tetragonal (P42/nmc) phase of ZrO₂ doped with Ga on 6.25% of cation sites, with 1.56% of the O sites vacant for charge compensation, in-plane lattice fixed to the polar phase's (001) plane at -3% biaxial strain, most stable orientation of this phase, one Zr₃₀Ga₂O₆₃ special quasirandom structure by DFT (LDA) (remark: not checked against measurements) => calculated E_gap (counting any defect levels) 3.89 eV
Si(001)-(2×1) with all other surface sites capped by H, reaction GeH3* + H* → GeH2* + H2(g) (elimination from an adsorbed fragment; the group's H leaves with the other site's H) at the two atoms of one dimer (Ge-GeH3 and Ge-H), slab model with a 2.36 nm² lateral cell by HSE06-D3(BJ)//r2SCAN+rVV10 (remark: not checked against measurements; may be too high, as the path was followed without spin) => energy barrier 2.18 eV